Simulation summary

With B3LYP-D4/C-PCM, we obtain for the second transition state in the aqueous cleavage of the Ga-O bond of Ga(OH)2(H2O)-OSn(OH)3 (a cluster model of an oxide of In, Ga, Zn or Sn, such as IGZO or ITO) by HF2⁻ (3 further explicit waters, etchant at 1 mol/L, a path on which the metal first binds the new group; at this point: Ga-O breaks) a gallium–oxygen separation along the bond to the leaving group of 2.737 Å and a magnitude of the imaginary vibrational frequency of 52 1/cm.
Calculations on gaseous Ga(acac)⁻ (doublet, anion of: (acetylacetonato)gallium) with ωB97X-D3(BJ) yield a Ga–O interatomic distance (central atom to ligand) of 1.934 Å and an O–Ga–O valence angle of 95 degrees.
With B3LYP-D4/C-PCM, we obtain for the intermediate in the aqueous cleavage of the Ga-O bond of Ga(OH)2(H2O)-OZn(OH)(H2O)2 (a cluster model of an oxide of In, Ga, Zn or Sn, such as IGZO or ITO) by H3PO4 (3 further explicit waters, etchant at 1 mol/L, a path on which the metal first binds the new group; at this point: with the bond whole and a new group other than water on the metal) a gallium–oxygen separation along the bond to the leaving group of 1.881 Å.
Calculations on the second transition state in the aqueous cleavage of the Ga-O bond of Ga(OH)2(H2O)-OZn(OH)(H2O)2 (a cluster model of an oxide of In, Ga, Zn or Sn, such as IGZO or ITO) by HCl (3 further explicit waters, etchant at 1 mol/L, its parts already together, a path on which the metal first binds the new group; at this point: Ga-O breaks) with B3LYP-D4/C-PCM yield a gallium–oxygen separation along the bond to the leaving group of 2.868 Å and a magnitude of the imaginary vibrational frequency of 84 1/cm.